## bare Cu(111), tetrakis(dimethylamido)hafnium adsorbed on a full inhibitor layer of iodoethane (bound by EtI → C2H5* + I*; 2.7 per nm²), less one molecule per cell,, 1.48 nm² cell
r2SCAN+rVV10 results
shortest distance from the molecule's H to the surface's Cu: 2.56 Å
h(Hf) of the precursor above the uppermost heavy atom of the unperturbed layer: 2.5 Å
net molecular charge in the adsorbed state (Bader partitioning): 0.00 e